Calculated properties

* AgCuNiSn (space group #31): PET-OMat-S (machine-learned potential) (remark: without LO-TO splitting) highest optical phonon frequency at Γ 196 1/cm
* Bi2Sb2Se3Te3 (space group Cm): MACE-MPA-0+D3(BJ) (machine-learned potential) (remark: without LO-TO splitting) highest optical phonon frequency at Γ 179 1/cm
* MnFe2Ni3 (space group P2/m): PET-OMat-S (machine-learned potential) (remark: without LO-TO splitting) highest optical phonon frequency at Γ 277 1/cm
* Nb2TiC3 (space group #71): PET-OMat-S (machine-learned potential) (remark: without LO-TO splitting) highest optical phonon frequency at Γ 618 1/cm